Simulation summary

crystal, functional, remark, result
gas-phase formation of RhCl(CO)2 and SiH2ClCH2CHCH2 from Rh(CH2CHCH2)(CO)2 and SiH2Cl2 via ligand exchange, ωB97M-V//ωB97X-D3(BJ), not checked against measurements, reaction enthalpy at 298 K 114.1 kJ/mol; Gibbs energy of reaction at 100 °C and 1 bar 102.1 kJ/mol; Gibbs energy of reaction at 200 °C and 1 bar 99.4 kJ/mol; Gibbs energy of reaction at 300 °C and 1 bar 96.8 kJ/mol; Gibbs energy of reaction at 400 °C and 1 bar 94.3 kJ/mol
gas-phase reaction ZnMe(NHiPr) → ZnHMe + HN=CMe2, CCSD(T)//PBE0-D3(BJ), not checked against measurements, reaction enthalpy at 298 K 104.5 kJ/mol
gas-phase reaction Zn(OiPr)2 → ZnH(OiPr) + Me2CO, PBE0-D3(BJ), not checked against measurements, reaction enthalpy at 298 K 73.5 kJ/mol; reaction entropy at 298 K and 1 bar 181 J/(mol K)
the gas-phase ligand exchange CuCl + AlI3 → CuI + AlClI2, ωB97M-V//ωB97X-D3(BJ), not checked against measurements, reaction enthalpy at 298 K -53.0 kJ/mol; Gibbs energy of reaction at 100 °C and 1 bar -57.5 kJ/mol; Gibbs energy of reaction at 200 °C and 1 bar -58.9 kJ/mol; Gibbs energy of reaction at 300 °C and 1 bar -60.4 kJ/mol; Gibbs energy of reaction at 400 °C and 1 bar -62.0 kJ/mol
gas-phase reaction ZnEt2 + H2S → ZnEt(SH) + C2H6, CCSD(T)//PBE0-D3(BJ), not checked against measurements, reaction enthalpy at 298 K -118.0 kJ/mol
bimolecular gas-phase abstraction step H + WF5 → WF4 + HF, PW6B95-D3(BJ)//ωB97X-D3(BJ), the same calculation in ωB97M-V missed its lab check on transition metals' reaction enthalpies; strong spin-orbit coupling is left out, reaction enthalpy at 298 K -107.0 kJ/mol
gas-phase reaction SiCl3N(C(CH3)(NCH3))(CH3) → SiCl3NC(CH3)(NCH3) + CH3, r2SCAN+rVV10//PBE0-D3(BJ), not checked against measurements, reaction enthalpy at 298 K 322.8 kJ/mol
the gas-phase reaction SiCl3OCH(CH3)2 → SiCl3OC(CH3)2 + H, CCSD(T)//PBE0-D3(BJ), not checked against measurements, reaction enthalpy at 298 K 404.3 kJ/mol
gas-phase reaction PH3 + HF → PH2F + H2, ωB97M-V//PBE0-D3(BJ), -, reaction enthalpy at 298 K 9.5 kJ/mol; Gibbs energy of reaction at 298 K and 1 bar 12 kJ/mol; Gibbs energy of reaction at 500 K and 1 bar 14 kJ/mol; Gibbs energy of reaction at 700 K and 1 bar 15 kJ/mol
the gas-phase ligand exchange CrO2Cl2 + AlH3 → CrH(O)2Cl + AlH2Cl, CCSD(T)//ωB97X-D3(BJ), "not checked against measurements; a species has a lower, rearranged form", reaction enthalpy at 298 K -81.2 kJ/mol
the gas-phase reaction Mo(NEt2)6 + H2O → Mo(NEt2)5(OH) + HNEt2, r2SCAN-D4//PBE0-D3(BJ), "not checked against measurements; a species has a lower, rearranged form", reaction enthalpy at 298 K -67.3 kJ/mol
gas-phase formation of CoH(CO)3 and BH2CH2CHCH2 from Co(CH2CHCH2)(CO)3 and BH3 via ligand exchange, CCSD(T)//ωB97X-D3(BJ), not checked against measurements; a large T1 diagnostic, reaction enthalpy at 298 K 86.6 kJ/mol
gas-phase reaction WCl4 + SiH4 → WHCl3 + SiH3Cl, r2SCAN-D4//PBE0-D3(BJ), not checked against measurements, reaction enthalpy at 298 K 28.8 kJ/mol
gas-phase reaction Hf(CH3)2Cp2 → Hf(cyclo[CCHCHCHCH])(CH3)Cp + CH4, PBE0-D3(BJ), not checked against measurements, reaction enthalpy at 298 K 224.3 kJ/mol; reaction entropy at 298 K and 1 bar 152 J/(mol K)
the gas-phase silylation AlH(CH3)2 + SiHCl3 → AlH(SiCl3)(CH3) + CH4, PW6B95-D3(BJ)//ωB97X-D3(BJ), not checked against measurements, reaction enthalpy at 298 K -17.3 kJ/mol
gas-phase reaction Al(CH3)2Cl → Al(CH3)Cl + CH3, CCSD(T)//PBE0-D3(BJ), not checked against measurements, reaction enthalpy at 298 K 345.3 kJ/mol